amorphous InGaZnO4 bearing 6.9 OH groups per square nanometer, surface Ga atom (bonded to 4 O, and to S of the adsorbate; 2.4 Å below the adsorbate-free surface's top heavy atom) beside intact adsorbed EtSH, coverage 0.86 per nm² by r2SCAN+rVV10 (remark: one small patch, and a learned potential made the glass; the surface is metastable, as it has a lower form) => minimum bond distance r_min(Ga–O) 1.84 Å, longest Ga-O bond distance 1.94 Å, d(Ga–S_ads) 2.65 Å